Simulation summary

Calculations on the reaction CoCl2(CO)* + CO(g) → CoCl2(CO)2* at a top Co atom (originally bonded to 5 O) on (100)-oriented CoO with a clean surface (1.42 nm^2 surface supercell) with HSE06-D3(BJ)//r2SCAN+rVV10 (remark: not checked against measurements; a state is an ion pair, not a neutral adsorbed molecule; a state may be metastable; another spin state is close in energy; its electronic state is in doubt) yield a reaction energy of the ligand's uptake of -0.31 eV.
With ωB97M-V//r2SCAN+rVV10, we obtain for the reaction Zr(Me2amd)2* + F* + H(Me2amd)(g) → Zr(Me2amd)3* + HF(g) (Me2amd = N,N'-dimethylacetamidinate) at a top Zr atom (originally bonded to 6 F) on (-111) face of β-ZrF4 (1.80 nm^2 surface supercell) (remark: not checked against measurements) a reaction energy of the ligand's uptake of 0.02 eV.
With ωB97M-V//r2SCAN+rVV10, we obtain for the reaction Zr(N2H4)* + N2H4(g) → Zr(N2H4)2* at the added Zr atom (originally bonded to 6 F) on β-ZrF4(100) with one extra ZrF4 unit (1.54 nm^2 surface supercell) (remark: not checked against measurements; a state may be metastable) a reaction energy of the ligand's uptake of -1.42 eV.
With HSE06-D3(BJ)//r2SCAN+rVV10, we obtain for the reaction Zr(OCH3)3* + CH3OH(g) → Zr(OCH3)4* + H* (on O) at a top Zr atom (originally bonded to 6 O) on clean monoclinic ZrO2(-111) surface (1.33 nm^2 surface supercell) (remark: not checked against measurements; a state may be metastable) a reaction energy of the ligand's uptake of -0.85 eV.
With r2SCAN+rVV10, we obtain for the reaction AlCl3* + PEt3(g) → AlCl3(PEt3)* at a top Al atom (originally bonded to 3 O) on bare α-Al2O3(0001) (1.37 nm² cell) (remark: not checked against measurements; a state may be metastable) a reaction energy of the ligand's uptake of 0.95 eV.
Calculations on the reaction Ca* + F* + H2(g) → CaH* + HF(g) at a top Ca atom (originally bonded to 7 F) on CaF2(111) (1.52 nm² cell) with rev-vdW-DF2//r2SCAN+rVV10 (remark: not checked against measurements) yield a reaction energy of the ligand's uptake of 2.46 eV.
With r2SCAN+rVV10, we obtain for the reaction Ti* + F* + Ga(NMe2)3(g) → Ti(NMe2)* + GaF(NMe2)2(g) at a top Ti atom (originally bonded to 4 O and 2 F) on fluorinated anatase TiO2(101) at 10.3 F/nm² (1.16 nm^2 surface supercell) (remark: not checked against measurements) a reaction energy of the ligand's uptake of -0.38 eV.
Calculations on the reaction Ga(HCOO)* + F* + HCOOH(g) → Ga(HCOO)2* + HF(g) at a top Ga atom (originally bonded to 5 F) on amorphous-state GaF3 (1.39 nm^2 surface supercell) with r2SCAN+rVV10 (remark: not checked against measurements; one site of one small amorphous model) yield a reaction energy of the ligand's uptake of -0.28 eV.